the gas-phase reaction TaF5(NH3) → TaF5 + NH3 by CCSD(T)//PBE0-D3(BJ) (remark: not checked against measurements) -> bond-breaking enthalpy at 298 K 130.9 kJ mol⁻¹